## 2H-tungsten(IV) selenide, bromine on the selenium site, doped with 6.25% bromine and biaxially strained by +1% in the (0001) plane
HSEsol results
theoretical energy of the lowest unoccupied state relative to the highest occupied state: 0.000 eV

## WMoS2Se2 (#156), neutral molybdenum monovacancy, 24-site supercell
HSE results
remark: doubtful: the moment doesn't fit the electron count, so bands are partly filled on this k-mesh
theoretical energy of the lowest unoccupied state relative to the highest occupied state: 0.000 eV
net spin magnetic moment per cell: 1.484 Bohr magnetons
largest on-site spin moment: 0.256 Bohr magnetons

## Cd4Se3Te (#156)
GGA-PBEsol results
theoretical energy of the lowest unoccupied state relative to the highest occupied state: 0.049 eV

## InGaN2 (#160)
GGA-PBEsol results
theoretical energy of the lowest unoccupied state relative to the highest occupied state: 0.188 eV